DFT results

compound & symmetry & system & functional & result \\
\hline
AuAg & - & (11-20) film, about 7 Å thick & GGA-PBE & WF 4.7 eV \\
HfTaSe$_4$ & No. 10 & sheet, 1 layer & LDA & cleavage energy E$_{cl}$ 0.4 J/m^2 \\